Computed values

## GaPtSrBa (No. 160), under 2 GPa
HSE06 results
theoretical band gap E_g: 0.00 eV

## C54 Al₂Ru
HISS results
V/N: 13.5 Å^3/atom